Calculated properties

With r²SCAN, we obtain for Ti4NbAl3 (space group P4/mmm, No. 123) a C11 of 209 GPa, a C12 of 51.0 GPa, a C13 of 124 GPa, a C33 of 133 GPa, a C44 of 112 GPa and a C66 of 61.3 GPa.